DFT results

Q: What does r2SCAN+rVV10 give for the ligand transfer F* + Al(C2H5)3 → C2H5* + AlF(C2H5)2, which hands C2H5 to a top Si atom (originally bonded to 3 O and 1 F) on a-SiO2 with an areal fluorine density of 4.1×10¹⁴ cm⁻² (1.45 nm² cell) (remark: one patch of a glass that a learned potential made; the surface is metastable, as it has a lower form)?
A: The Bader charge of the reacting Si atom at the transition state is 3.29 e, the Bader charge of the reacting F atom at the transition state is -0.93 e, the Bader charge of the reacting Al atom at the transition state is 2.40 e and the Bader charge of the reacting C atom at the transition state is -0.74 e.